First-principles data

crystal  method  remark  result
amorphous Al64Y36 oxide  r2SCAN+rVV10  a learned potential made the glass; this method failed its lab check; its conductivities tend to be low  Allen-Feldman thermal conductivity at 100 K 0.461 W/mK; Allen-Feldman thermal conductivity at 150 K 0.672 W/mK; Allen-Feldman thermal conductivity at 200 K 0.829 W/mK; Allen-Feldman thermal conductivity at 250 K 0.943 W/mK; Allen-Feldman thermal conductivity at 400 K 1.13 W/mK; Allen-Feldman thermal conductivity at 500 K 1.19 W/mK
amorphous Sb30Te38Se32  r2SCAN+rVV10  a learned potential made the glass; this method failed its lab check; its conductivities tend to be low  Allen-Feldman thermal conductivity at 600 K 0.158 W/mK
Ge–Se glass (47 at.% Ge and 53 at.% Se)  r2SCAN+rVV10  a learned potential made the glass; this method failed its lab check; its conductivities tend to be low  Allen-Feldman thermal conductivity at 600 K 0.199 W/mK
amorphous Al61Zr31Hf8 oxide  r2SCAN+rVV10  a learned potential made the glass; this method failed its lab check; its conductivities tend to be low  Allen-Feldman thermal conductivity at 100 K 0.446 W/mK; Allen-Feldman thermal conductivity at 150 K 0.682 W/mK; Allen-Feldman thermal conductivity at 200 K 0.866 W/mK; Allen-Feldman thermal conductivity at 250 K 1.00 W/mK; Allen-Feldman thermal conductivity at 400 K 1.23 W/mK; Allen-Feldman thermal conductivity at 500 K 1.30 W/mK
As–Sb–Se glass (14 at.% As, 25 at.% Sb and 61 at.% Se)  r2SCAN+rVV10  a learned potential made the glass; this method failed its lab check; its conductivities tend to be low  Allen-Feldman thermal conductivity at 100 K 0.147 W/mK; Allen-Feldman thermal conductivity at 150 K 0.156 W/mK; Allen-Feldman thermal conductivity at 200 K 0.159 W/mK; Allen-Feldman thermal conductivity at 250 K 0.161 W/mK; Allen-Feldman thermal conductivity at 400 K 0.163 W/mK; Allen-Feldman thermal conductivity at 500 K 0.164 W/mK
SiBN glass (atomic ratio Si:B:N = 24:67:9, ρ = 2.292 g/cm³)  r2SCAN+rVV10  a learned potential made the glass; this method failed its lab check; its conductivities tend to be low  Allen-Feldman thermal conductivity at 600 K 1.18 W/mK
ZrHfTaOx glass (Zr:Hf:Ta = 49:28:23)  r2SCAN+rVV10  a learned potential made the glass; this method failed its lab check; its conductivities tend to be low  Allen-Feldman thermal conductivity at 600 K 1.03 W/mK
Ge–Si–Te–Se glass (5 at.% Ge, 15 at.% Si, 45 at.% Te and 35 at.% Se)  r2SCAN+rVV10  a learned potential made the glass; the alloy has partly unmixed; this method failed its lab check; its conductivities tend to be low  Allen-Feldman thermal conductivity at 100 K 0.109 W/mK; Allen-Feldman thermal conductivity at 150 K 0.114 W/mK; Allen-Feldman thermal conductivity at 200 K 0.116 W/mK; Allen-Feldman thermal conductivity at 250 K 0.117 W/mK; Allen-Feldman thermal conductivity at 400 K 0.119 W/mK; Allen-Feldman thermal conductivity at 500 K 0.119 W/mK
SiCN glass (atomic ratio Si:C:N = 9:85:6, ρ = 3.176 g/cm³)  r2SCAN+rVV10  a learned potential made the glass; the glass is under strong stress; this method failed its lab check; its conductivities tend to be low  Allen-Feldman thermal conductivity at 100 K 0.435 W/mK; Allen-Feldman thermal conductivity at 150 K 0.813 W/mK; Allen-Feldman thermal conductivity at 200 K 1.19 W/mK; Allen-Feldman thermal conductivity at 250 K 1.53 W/mK; Allen-Feldman thermal conductivity at 400 K 2.25 W/mK; Allen-Feldman thermal conductivity at 500 K 2.54 W/mK
Ge–Si–Te–Se glass (50 at.% Ge, 14 at.% Si, 15 at.% Te and 21 at.% Se)  r2SCAN+rVV10  a learned potential made the glass; this method failed its lab check; its conductivities tend to be low  Allen-Feldman thermal conductivity at 600 K 0.209 W/mK
ZrTiNbOx glass (Zr:Ti:Nb = 50:39:11)  r2SCAN+rVV10  a learned potential made the glass; this method failed its lab check; its conductivities tend to be low  Allen-Feldman thermal conductivity at 600 K 1.25 W/mK
HfYOx glass (Hf:Y = 52:48)  r2SCAN+rVV10  a learned potential made the glass; this method failed its lab check; its conductivities tend to be low  Allen-Feldman thermal conductivity at 600 K 0.998 W/mK
Si-Ca-O-N glass (cation ratio Si:Ca = 79:21, N/(N+O) = 0.36)  r2SCAN+rVV10  a learned potential made the glass; this method failed its lab check; its conductivities tend to be low  Allen-Feldman thermal conductivity at 600 K 1.17 W/mK
As–Sb–Se–S glass (31 at.% As, 26 at.% Sb, 18 at.% Se and 25 at.% S)  r2SCAN+rVV10  a learned potential made the glass; this method failed its lab check; its conductivities tend to be low  Allen-Feldman thermal conductivity at 100 K 0.141 W/mK; Allen-Feldman thermal conductivity at 150 K 0.150 W/mK; Allen-Feldman thermal conductivity at 200 K 0.154 W/mK; Allen-Feldman thermal conductivity at 250 K 0.156 W/mK; Allen-Feldman thermal conductivity at 400 K 0.159 W/mK; Allen-Feldman thermal conductivity at 500 K 0.159 W/mK
ZnInWOx glass (Zn:In:W = 45:39:16)  r2SCAN+rVV10  a learned potential made the glass; this method failed its lab check; its conductivities tend to be low  Allen-Feldman thermal conductivity at 100 K 0.410 W/mK; Allen-Feldman thermal conductivity at 150 K 0.526 W/mK; Allen-Feldman thermal conductivity at 200 K 0.604 W/mK; Allen-Feldman thermal conductivity at 250 K 0.657 W/mK; Allen-Feldman thermal conductivity at 400 K 0.739 W/mK; Allen-Feldman thermal conductivity at 500 K 0.763 W/mK
aluminum hafnium strontium oxide glass (Hf/(Al+Hf+Sr) = 0.12, Sr/(Al+Hf+Sr) = 0.1)  r2SCAN+rVV10  a learned potential made the glass; this method failed its lab check; its conductivities tend to be low  Allen-Feldman thermal conductivity at 100 K 0.420 W/mK; Allen-Feldman thermal conductivity at 150 K 0.636 W/mK; Allen-Feldman thermal conductivity at 200 K 0.801 W/mK; Allen-Feldman thermal conductivity at 250 K 0.924 W/mK; Allen-Feldman thermal conductivity at 400 K 1.13 W/mK; Allen-Feldman thermal conductivity at 500 K 1.20 W/mK
amorphous Si40Se60  r2SCAN+rVV10  a learned potential made the glass; this method failed its lab check; its conductivities tend to be low  Allen-Feldman thermal conductivity at 600 K 0.187 W/mK
amorphous Si72Ca28 oxide  r2SCAN+rVV10  a learned potential made the glass; this method failed its lab check; its conductivities tend to be low  Allen-Feldman thermal conductivity at 600 K 0.969 W/mK
amorphous C78H22 at 2.063 g/cm³  r2SCAN+rVV10  a learned potential made the glass; this method failed its lab check; its conductivities tend to be low  Allen-Feldman thermal conductivity at 100 K 0.401 W/mK; Allen-Feldman thermal conductivity at 150 K 0.682 W/mK; Allen-Feldman thermal conductivity at 200 K 0.947 W/mK; Allen-Feldman thermal conductivity at 250 K 1.18 W/mK; Allen-Feldman thermal conductivity at 400 K 1.68 W/mK; Allen-Feldman thermal conductivity at 500 K 1.88 W/mK
amorphous Hf37Al33Sc30 oxide  r2SCAN+rVV10  a learned potential made the glass; this method failed its lab check; its conductivities tend to be low  Allen-Feldman thermal conductivity at 600 K 1.14 W/mK
Ga–Si–Se glass (10 at.% Ga, 28 at.% Si and 62 at.% Se)  r2SCAN+rVV10  a learned potential made the glass; this method failed its lab check; its conductivities tend to be low  Allen-Feldman thermal conductivity at 600 K 0.180 W/mK
In–Se glass (17 at.% In and 83 at.% Se)  r2SCAN+rVV10  a learned potential made the glass; this method failed its lab check; its conductivities tend to be low  Allen-Feldman thermal conductivity at 100 K 0.135 W/mK; Allen-Feldman thermal conductivity at 150 K 0.142 W/mK; Allen-Feldman thermal conductivity at 200 K 0.144 W/mK; Allen-Feldman thermal conductivity at 250 K 0.146 W/mK; Allen-Feldman thermal conductivity at 400 K 0.147 W/mK; Allen-Feldman thermal conductivity at 500 K 0.148 W/mK
Al-Hf-O-N glass (cation ratio Al:Hf = 73:27, N/(N+O) = 0.17)  r2SCAN+rVV10  a learned potential made the glass; this method failed its lab check; its conductivities tend to be low  Allen-Feldman thermal conductivity at 600 K 1.26 W/mK
HfNbOx glass (Hf:Nb = 55:45)  r2SCAN+rVV10  a learned potential made the glass; this method failed its lab check; its conductivities tend to be low  Allen-Feldman thermal conductivity at 600 K 0.953 W/mK